DFT results

| formula | symmetry | functional | remark | energy relative to the composition-weighted average of FeCoGe4 and NiCoGe4 in their Cmmm forms [meV/atom] |
|---|---|---|---|---|
| Co2NiFeGe8 | Immm | r²SCAN | doubtful: the cell and its end members may not have kept one structure | 17.83 |